Calculated properties

1. orthorhombic ordered Ge0.5Si0.5O2 [#20], -0.5% isotropic strain within the (010) plane: DFT (PBEsol) maximum distance from Si to its first-shell neighbors 1.630 Å, out-of-plane strain normal to (010) 0.131 %
2. GeSi2N4 [Pm], at 20 GPa: DFT (PBE) maximum distance from Si to its first-shell neighbors 1.736 Å, relative volume change -7.956 %
3. monoclinic CSi9 [#8], -3.6% uniaxial deformation along [001]: r2SCAN meta-GGA maximum distance from Si to its first-shell neighbors 2.366 Å, average lateral strain 0.693 %
4. sinoite (disilicon dinitride oxide), +3% uniaxial deformation along [010]: DFT (PBE) maximum distance from Si to its first-shell neighbors 1.755 Å, average lateral strain -0.555 %
5. orthorhombic WGeSi [#72], +2.4% uniaxial deformation along [010]: r2SCAN meta-GGA maximum distance from Si to its first-shell neighbors 2.779 Å, average lateral strain -0.295 %
6. open-framework Si (Si24) [Cmcm], -0.75% biaxial strain in the (001) plane: DFT (PBE) maximum distance from Si to its first-shell neighbors 2.391 Å, out-of-plane strain normal to (001) 0.421 %
7. NbTi3Si8 [Pmm2], +2% uniaxial strain along [100]: DFT (PBEsol) maximum distance from Si to its first-shell neighbors 3.076 Å, average lateral strain -0.541 %
8. orthorhombic InHfBaSi2 [#65], pressurized to 1.5 GPa: DFT (PBE) maximum distance from Si to its first-shell neighbors 2.806 Å, relative volume change -2.559 %